Relaxed structures from a DFT study of the ligand transfer F* + AlH(CH3)2 → H* + AlF(CH3)2, which hands H to a top Zr atom (originally bonded to 6 F) on β-ZrF4(100)

They can include metastable forms and reference structures, such as a clean host or a free molecule. Learned potentials proposed many of the starting structures, and made any amorphous part.

A slab (AlC2F128H7Zr32), relaxed in r2SCAN+rVV10 with the first 54 atoms held:
170
Lattice="12.5928 0 0 3.1541 12.1914 0 0 0 30" pbc="T T F"
F 8.293 0.229 6.013
F 3.203 1.425 6
F 3.574 6.325 6.014
F 11.076 7.521 6
F 10.513 4.226 6.604
F 6.764 6.041 6.618
F 5.794 10.322 6.604
F 14.638 12.137 6.618
F 1.495 4.386 6.896
F 9.369 10.482 6.896
F 5.878 0.895 7.079
F 13.751 6.991 7.079
F 4.005 3.724 7.285
F 11.879 9.819 7.285
Zr 4.113 1.719 7.613
Zr 2.83 5.574 7.57
Zr 11.987 7.815 7.613
Zr 10.704 11.67 7.57
F 10.845 2.102 8.087
F 6.126 8.197 8.088
F 8.74 5.354 8.188
F 4.021 11.45 8.188
F 11.486 5.972 8.32
F 6.767 12.068 8.32
F 4.787 5.819 8.4
F 12.66 11.915 8.4
Zr 11.532 0.152 8.48
Zr 10.416 4.125 8.471
Zr 6.812 6.248 8.48
Zr 5.697 10.221 8.471
F 7.436 0.999 9.049
F 2.662 2.151 9
F 2.717 7.094 9.049
F 10.536 8.247 9.001
F 0.376 1.393 9.327
F 5.309 2.244 9.284
F 8.855 3.015 9.265
F 12.305 3.808 9.312
F 6.688 4.335 9.289
F 8.249 7.488 9.327
F 13.182 8.34 9.285
F 4.135 9.111 9.265
F 7.586 9.904 9.312
F 14.561 10.431 9.289
F 2.225 4.56 9.396
F 10.1 10.656 9.396
F 10.72 0.757 10.428
Zr 7.088 2.545 10.386
Zr 1.327 2.974 10.4
F 10.132 5.055 10.414
F 6.001 6.853 10.428
Zr 2.369 8.641 10.386
Zr 9.201 9.069 10.4
F 5.413 11.15 10.414
F 6.214 0.954 11.444
F 14.074 7.049 11.433
F 9.708 7.287 11.447
F 1.83 1.192 11.456
F 8.642 1.647 11.488
F 3.092 3.343 11.492
F 8.03 4.056 11.455
F 13.39 4.642 11.537
F 3.916 7.732 11.49
F 10.962 9.443 11.496
F 13.492 9.571 11.549
F 3.309 10.146 11.472
F 8.667 10.744 11.537
F 12.283 2.457 11.57
F 5.626 3.476 11.559
F 7.568 8.552 11.566
Zr 9.379 5.388 12.34
F 12.209 0.09 12.373
Zr 10.609 1.463 12.366
F 10.292 3.485 12.393
F 7.49 6.192 12.365
Zr 5.882 7.559 12.366
F 5.575 9.579 12.364
Zr 4.662 11.484 12.351
F 12.958 11.782 12.739
F 5.09 5.682 12.756
F 11.385 5.685 12.774
F 6.662 11.779 12.787
F 4.603 1.787 13.147
F 2.688 5.18 13.132
Zr 13.401 5.991 13.15
F 10.562 11.273 13.14
Zr 4.297 3.815 13.175
F 12.474 7.887 13.156
Zr 12.179 9.916 13.176
Zr 8.681 12.085 13.153
F 2.18 7.369 13.95
F 1.483 0.651 13.985
F 6.907 1.251 13.98
F 9.293 1.773 13.971
F 2.65 2.841 14.038
F 13.076 4.044 14.028
F 8.604 4.326 14.011
F 9.372 6.746 13.96
F 4.586 7.887 13.985
F 10.527 8.939 14.028
F 14.108 9.76 14.042
F 8.353 10.151 14.029
F 3.961 10.41 14.045
F 11.796 1.845 14.099
F 6.217 3.64 14.081
F 7.084 7.969 14.071
F 4.869 0.208 15.091
Zr 0.962 2.324 15.144
Zr 7.828 2.709 15.121
F 4.155 4.597 15.109
F 12.758 6.284 15.091
Zr 8.849 8.412 15.111
Zr 3.085 8.822 15.128
F 12.048 10.692 15.121
F 9.607 3.183 16.065
F 8.271 0.929 16.236
F 2.638 1.484 16.209
F 6.083 2.224 16.225
F 8.07 6.801 16.215
F 3.453 7.006 16.191
F 10.469 7.56 16.192
F 13.913 8.314 16.213
F 4.854 9.092 16.249
F 9.74 9.999 16.232
F 0.281 0.698 16.336
F 1.881 3.9 16.254
F 2.71 10.35 16.415
F 12.175 3.073 16.461
F 7.411 4.239 16.515
F 7.445 9.173 16.453
Zr 4.506 1.15 17.033
Zr 3.326 5.131 17.048
Zr 12.347 7.207 17.032
F 11.422 5.355 17.053
Zr 11.193 11.203 17.078
F 6.782 11.448 17.1
F 5.385 5.674 17.152
F 4.114 3.212 17.364
F 11.925 9.253 17.351
F 13.21 11.604 17.415
F 9.356 12.175 17.403
F 14.058 6.051 17.453
Zr 10.625 3.595 17.915
Zr 7.291 5.756 17.882
Zr 6.037 9.692 17.908
Zr 15.182 11.901 17.942
F 4.561 11.143 18.077
F 11.175 1.569 18.163
F 9.242 5.353 18.208
F 6.783 7.669 18.356
F 8.979 2.884 18.611
F 4.263 1.095 18.893
F 3.495 5.256 18.913
F 12.062 7.154 18.887
F 4.485 8.735 18.932
F 11.139 11.183 18.955
F 14.844 10.163 19.065
F 11.657 3.981 19.443
F 6.793 5.044 19.544
F 7.02 10.099 19.456
H 12.593 0.236 19.591
H 14.399 7.042 19.851
Al 3.249 9.17 20.227
C 2.242 7.59 20.687
H 4.828 11.072 20.988
H 2.875 6.879 21.226
H 14.007 7.848 21.356
C 4.194 10.32 21.463
H 4.837 9.726 22.122
H 3.501 10.865 22.11

A slab (AlC2F128H7Zr32), relaxed in r2SCAN+rVV10 with the first 54 atoms held:
170
Lattice="12.5928 0 0 3.1541 12.1914 0 0 0 30" pbc="T T F"
F 8.293 0.229 6.013
F 3.203 1.425 6
F 3.574 6.325 6.014
F 11.076 7.521 6
F 10.513 4.226 6.604
F 6.764 6.041 6.618
F 5.794 10.322 6.604
F 14.638 12.137 6.617
F 1.495 4.386 6.896
F 9.369 10.482 6.896
F 5.878 0.895 7.079
F 13.751 6.991 7.079
F 4.005 3.724 7.285
F 11.879 9.819 7.285
Zr 4.113 1.719 7.613
Zr 2.83 5.574 7.57
Zr 11.987 7.815 7.613
Zr 10.704 11.67 7.57
F 10.845 2.102 8.087
F 6.126 8.197 8.088
F 8.74 5.354 8.188
F 4.021 11.45 8.188
F 11.486 5.972 8.32
F 6.767 12.068 8.32
F 4.787 5.819 8.4
F 12.66 11.915 8.4
Zr 11.532 0.152 8.48
Zr 10.416 4.125 8.471
Zr 6.812 6.248 8.48
Zr 5.697 10.221 8.471
F 7.436 0.999 9.049
F 2.662 2.151 9
F 2.717 7.094 9.049
F 10.536 8.247 9.001
F 0.376 1.393 9.327
F 5.309 2.244 9.284
F 8.855 3.015 9.265
F 12.305 3.808 9.312
F 6.688 4.335 9.289
F 8.249 7.488 9.327
F 13.182 8.34 9.285
F 4.135 9.111 9.265
F 7.586 9.904 9.312
F 14.561 10.431 9.289
F 2.225 4.56 9.396
F 10.1 10.656 9.396
F 10.72 0.757 10.428
Zr 7.088 2.545 10.386
Zr 1.327 2.974 10.4
F 10.132 5.055 10.414
F 6.001 6.853 10.428
Zr 2.369 8.641 10.386
Zr 9.201 9.069 10.4
F 5.413 11.15 10.414
F 6.189 0.951 11.432
F 14.096 7.049 11.44
F 9.713 7.296 11.444
F 1.828 1.19 11.46
F 8.636 1.642 11.487
F 3.099 3.331 11.488
F 8.027 4.059 11.456
F 13.393 4.637 11.544
F 3.924 7.742 11.482
F 10.961 9.449 11.504
F 13.495 9.586 11.544
F 3.311 10.15 11.464
F 8.677 10.744 11.537
F 12.283 2.459 11.567
F 5.626 3.458 11.572
F 7.559 8.561 11.562
Zr 9.384 5.396 12.334
F 12.21 0.094 12.368
Zr 10.613 1.466 12.367
F 10.29 3.487 12.382
F 7.499 6.203 12.36
Zr 5.88 7.561 12.371
F 5.571 9.587 12.398
Zr 4.662 11.483 12.355
F 5.096 5.679 12.743
F 11.388 5.679 12.759
F 6.671 11.78 12.801
F 12.959 11.783 12.752
F 2.696 5.188 13.103
F 12.48 7.882 13.102
F 4.597 1.785 13.209
Zr 4.289 3.818 13.176
Zr 13.401 5.988 13.159
Zr 12.185 9.906 13.163
F 10.565 11.265 13.167
Zr 8.69 12.085 13.154
F 6.926 1.306 13.89
F 1.494 0.639 13.992
F 9.315 1.798 13.97
F 2.631 2.853 14.029
F 8.608 4.352 14.001
F 9.394 6.768 13.956
F 2.164 7.34 14.008
F 4.556 7.875 13.969
F 8.372 10.106 13.996
F 3.886 10.425 14.031
F 11.823 1.852 14.092
F 6.205 3.682 14.085
F 13.092 4.069 14.068
F 7.073 7.956 14.081
F 10.59 8.929 14.096
F 14.081 9.739 14.074
F 4.993 0.132 15.128
Zr 7.814 2.739 15.087
F 4.133 4.624 15.104
F 12.663 6.317 15.07
Zr 8.843 8.409 15.125
F 12.055 10.739 15.122
Zr 0.979 2.304 15.163
Zr 3.1 8.826 15.16
F 8.215 0.935 16.134
F 9.581 3.201 16.069
F 4.916 9.23 16.097
F 2.699 1.46 16.181
F 6.076 2.187 16.188
F 8.062 6.756 16.184
F 3.482 7.051 16.237
F 13.872 8.306 16.198
F 9.771 10.073 16.2
F 1.892 3.853 16.296
F 10.43 7.605 16.293
F 0.307 0.689 16.363
F 12.152 3.068 16.442
F 7.367 4.224 16.499
F 7.49 9.149 16.486
F 2.674 10.254 16.578
Zr 12.345 7.207 17.027
Zr 11.26 11.245 16.986
Zr 4.539 1.112 17.064
Zr 3.336 5.129 17.062
F 11.43 5.363 17.09
F 5.38 5.71 17.196
F 6.81 11.459 17.171
F 13.232 11.833 17.172
F 4.139 3.208 17.35
F 14.056 6.038 17.385
F 11.938 9.328 17.383
F 9.483 12.169 17.531
Zr 10.648 3.556 17.914
Zr 7.301 5.732 17.893
Zr 6.002 9.595 17.949
Zr 15.204 11.873 18.003
F 4.526 11.085 18.129
F 9.236 5.25 18.206
F 11.361 1.591 18.275
F 7.005 7.638 18.44
F 9.04 2.724 18.568
F 4.569 8.52 18.623
F 4.385 1.148 18.93
F 3.428 5.212 18.93
F 12.183 7.199 18.896
F 11.476 11.282 19.014
F 14.046 10.592 19.202
F 11.576 4.039 19.481
F 6.79 4.898 19.494
F 6.924 10.108 19.513
H 0.03 0.08 19.681
Al 12.691 10.924 20.383
H 9.992 1.27 20.49
H 11.355 8.756 20.69
C 9.867 0.452 21.201
C 12.129 9.29 21.244
H 12.953 8.585 21.38
H 10.761 0.435 21.83
H 9.028 0.726 21.848
H 11.727 9.507 22.237
